Calculated properties

At the r²SCAN level, Sr$_{2}$RuTaO$_{6}$ in Fm$\bar{3}$m shows an average Bader volume of Sr of 16.1 Å3, an average Bader volume of Ru of 11.1 Å3, an average Bader volume of Ta of 8.8 Å3 and an average Bader volume of O of 12.4 Å3.
According to r²SCAN+U, CoMnAlO$_{4}$ in P4$_{1}$22 has an average Bader volume of Co of 11.0 Å3, an average Bader volume of Mn of 7.8 Å3, an average Bader volume of Al of 3.2 Å3 and an average Bader volume of O of 12.2 Å3.